wurtzite aluminium nitride (No. 186), substitutional Ir on the Al site, charge -1, spin 3/2, about C3v symmetry, nucleus: Al with 4 N at 1.84 to 1.91 Å, 3.01 Å from the atom with the most spin, mean of 3 alike
functional: r2SCAN on HSE06 geometries
remark: the isotropic part lacks core polarization
isotropic ²⁷Al hyperfine coupling a: 3.99 MHz
axial ²⁷Al hyperfine coupling b (A∥ = a + 2b): 0.54 MHz

α-aluminum(III) oxide, substitutional La on the Al site next to substitutional Ge on the Al site, charge +2, spin 1/2, about C1 symmetry, nucleus: Al with 6 O at 1.78 to 2.03 Å, 1.99 Å from the atom with the most spin
functional: HSE06
remark: the isotropic part lacks core polarization
isotropic ²⁷Al hyperfine coupling a: -13.0 MHz
axial ²⁷Al hyperfine coupling b (A∥ = a + 2b): 0.65 MHz

Si2N2O (Cmc21), Al on Si's site next to B on Si's site, charge 0, spin 1, about C1 symmetry, nucleus: Al with 1 O at 1.70 Å and 3 N at 1.81 to 1.93 Å, part of the defect, 1.93 Å from the atom with the most spin
functional: PBEsol on HSE06 geometries
remark: the isotropic part lacks core polarization
isotropic ²⁷Al hyperfine coupling a: -10.5 MHz
axial ²⁷Al hyperfine coupling b (A∥ = a + 2b): 0.29 MHz

hafnium(IV) silicate (No. 141), substitutional Y on the Hf site next to substitutional Al on the Si site, charge -1, spin 1/2, about Cs symmetry, nucleus: Al with 4 O at 1.70 to 1.79 Å, part of the defect, 1.79 Å from the atom with the most spin
functional: HSE06
remark: the isotropic part lacks core polarization
isotropic ²⁷Al hyperfine coupling a: -23.1 MHz
axial ²⁷Al hyperfine coupling b (A∥ = a + 2b): 1.51 MHz